Calculated properties

* Cs<sub>2</sub>CuAgCrTe<sub>4</sub> (Cm, No. 8): AM05 density of electronic states g(E) within roughly 0.4 eV on either side of the Fermi level 0.458 states/eV per atom, degree of spin polarisation around E<sub>F</sub> 20.23 %, maximum site-projected spin moment 3.198 Bohr magnetons
* GdCuO2 (R-3m), (11-20) surface, 5.4 Å film: DFT (r2SCAN) surface formation energy 1.10 J/m2